LDA predicts that Al3AsSb2 (I-4m2) has a lowest optical phonon at the zone centre (negative if imaginary) of 59.88 cm⁻¹.
MACE-MPA-0 (machine-learned potential) gives Ba2HfZrO6 (P4/mmm) a lowest optical phonon at the zone centre (negative if imaginary) of 80.12 cm⁻¹.